With PET-MAD-S 1.6 (machine-learned potential), we obtain for Ga4P3N (space group P63mc) a volume of 18 Å³ per atom.
With MS-B86bl, we obtain for Sr3Bi2O8 (space group R-3m) a formation energy of -1.6 eV per atom.
With DFT-PBEsol, we obtain for IrIn2 (space group C2/m) ((001) biaxial strain, ε = +3%) (remark: without LO-TO splitting) a highest zone-center phonon frequency of 174 cm⁻¹.
Calculations on Cu2AlGaI8 (space group C2) with rSCAN (remark: doubtful: it includes the strain energy of another functional's geometry) yield a formation energy of -0.7 eV per atom.
With LDA+U, we obtain for KNa4CuO2Se (space group P4/mmm) (+3% [001] uniaxial strain) a mean electronic relative permittivity of 3.610 and a long-wavelength refractive index (mean over directions) of 1.900.
Calculations on ZnSiO3 (space group R32) with HISS yield a calculated smallest direct gap of 6.981 eV.
With DFT-HSE06, we obtain for CdZn3O4 (space group P-4m2) a lattice constant a of 3.305 Å, a lattice constant c of 9.454 Å, a density of 5.991 g/cm³, a mean distance to the nearest neighbour of 2.010 Å, a shortest distance from Zn to its first shell of neighbours of 1.986 Å and a longest distance from Zn to its first shell of neighbours of 1.988 Å.
Calculations on L12 TaRh3 (space group Pm-3m) (uniaxial [110] strain of -3.6%, laterally clamped) with DFT-r2SCAN yield a density of states within about 0.2 eV of the Fermi level of 0.466 states/eV per atom, a mean Fermi velocity of 5.825 10⁵ m/s, an energy relative to the unstrained cell of 34.90 meV/atom and a uniaxial stress, positive in tension of -22.85 GPa.
With DFT (LDA), we obtain for L12 TiCo3 (space group Pm-3m) (remark: doubtful) a lowest optical phonon at the zone centre (negative if imaginary) of 210.0 cm⁻¹.
Calculations on PdGa2 (space group Fm-3m) with r²SCAN-L yield a density of states within about 0.2 eV of the Fermi level of 0.387 states/eV per atom and a mean Fermi velocity of 10.45 10⁵ m/s.
With r²SCAN+D4, we obtain for Ga2TeS (space group P63mc) ((0001) biaxial strain, ε = +1.6%) a volume of 27 Å³ per atom.
With PET-OMat-S (machine-learned potential), we obtain for Al2Sn2Se3S (space group Fmm2) (-3% [010] uniaxial strain) (remark: without LO-TO splitting) a highest zone-center phonon frequency of 426 cm⁻¹.
Calculations on AsTaO4 (space group Cm) with TASK yield a calculated band gap of 3.4 eV.
With HSE12s, we obtain for Mg2YZn3 (space group P4/mmm) (remark: doubtful) a density of states within about 0.2 eV of the Fermi level of 0.371 states/eV per atom.
Calculations on NiAgTe (space group P4/nmm) (same cell size and shape as NiCuTe) with r²SCAN+rVV10 yield a density of states within about 0.2 eV of the Fermi level of 0.392 states/eV per atom.
With DFT-r2SCAN, we obtain for 2H-BaNiO3 (space group P63/mmc) (-0.75% biaxial strain in the (10-10) plane) an energy relative to the unstrained cell of 1.098 meV/atom and a mean in-plane stress, positive in tension of -1.796 GPa.
Calculations on Sc3In3GaN7 (space group R3m) with MS-B86bl yield a mean electron effective mass of 0.35 electron masses.
With r²SCAN+D3(BJ), we obtain for Ag3SF (space group R3) (remark: doubtful: it includes the strain energy of another functional's geometry) a formation energy of -0.5 eV per atom.
With SevenNet-l3i5+D3(BJ) (machine-learned potential), we obtain for K2Na2GeO4 (space group C2/m) a shear modulus (Hill average) of 16.28 GPa, a Young's modulus (Hill average) of 43.80 GPa, a Poisson's ratio (Hill average) of 0.345, a longitudinal speed of sound in a polycrystal of 4.558 km/s, a transverse speed of sound in a polycrystal of 2.219 km/s and an elastic Debye temperature of 304.0 K.
With r²SCAN+rVV10, we obtain for LaZnSi (space group P-6m2) a density of states within about 0.2 eV of the Fermi level of 0.672 states/eV per atom and a mean Fermi velocity of 3.426 10⁵ m/s.
With DFT-HSE06, we obtain for YScF6 (space group Fm-3m) (remark: doubtful) a hole mass (harmonic mean over directions) of 3.925 m_e.
Calculations on K2TlTaSe4 (space group I-42m) (same cell size and shape as Rb2TlTaSe4) with r²SCAN+D3(BJ)-ATM yield a static dielectric constant of 12.
With DFT-HSE06, we obtain for LuNbO4 (space group P21/c) a calculated band gap of 3.6 eV.
Calculations on KRb2YI6 (space group R-3) with DFT-HSE06 yield a calculated band gap of 4.6 eV.